Computed values

Task: estimate the optB88-vdW//r²SCAN+rVV10 result for the reaction C4H7O2* + H2O → nPrCOOH + OH* at a full inhibitor layer of butanoic acid (bound by nPrCOOH + OH* → C4H7O2* + H2O; 3.4 per nm²) on amorphous SiO2 film surface with an areal OH density of 4.1/nm² (1.45 nm² surface unit cell) (remark: r2SCAN+rVV10 missed its lab check on layers' densities and losses; a higher saddle may lie on the way; one patch of a glass that a learned potential made; the slab has a lower form).
Answer: transition-state energy relative to the adsorbed state 0.85 eV and apparent barrier (transition state vs. separated reactants) 0.35 eV

Task: estimate the rev-vdW-DF2//r²SCAN+rVV10 result for HfCl4 adsorbed on half-monolayer Cl adsorbed in the fourfold hollows of Cu(100) (c(2×2) overlayer) (1.01 nm² surface unit cell) (remark: not checked against measurements).
Answer: energy change on adsorption of the intact molecule (negative if bound) -0.37 eV

Task: estimate the r²SCAN+rVV10 result for the reaction O-H* + InMe3 → O-InMe2* + CH4 (InMe3 = trimethylindium) at a full inhibitor layer of aniline (bound by aniline + OH* → C6H6N* + H2O; 4.5 per nm²) on amorphous Al2O3 film surface with an areal OH density of 7.2/nm² (1.11 nm² surface unit cell) (remark: one patch of a glass that a learned potential made; the slab has a lower form).
Answer: H–C distance between the reacting atoms in the transition state 1.46 Å, In–O distance between the reacting atoms in the transition state 3.47 Å, O–H distance between the reacting atoms in the transition state 1.19 Å and In–C distance between the reacting atoms in the transition state 2.31 Å

Q: What does transition-state theory on HSE06-D3(BJ)//r²SCAN+rVV10 give for the reaction O-[C3H9Si]* + Ru(EtCp)2 → O-Ru(EtCp)* + [C3H9Si]EtCp (Ru(EtCp)2 = bis(ethylcyclopentadienyl)ruthenium) at a full inhibitor layer of (dimethylamino)trimethylsilane (bound by SiMe3(NMe2) + H* → SiC3H9* + C2H7N; 3.1 per nm²) on HfO2(-111) (monoclinic, hydroxylated, terminal OH 2.3/nm², bridging OH 2.3/nm²) (1.31 nm² surface unit cell, gas-phase pressure of 10 Pa) (remark: not checked against measurements; crowded by its periodic images; from a constrained structure, not a true saddle; with estimated vibrations)?
A: The activation energy of the reaction from the adsorbed state, from the local Arrhenius slope at 250 °C is 6.15 eV and the log10 k_fwd (k_fwd in s⁻¹, adsorbed reactant) at 250 °C is -46.1.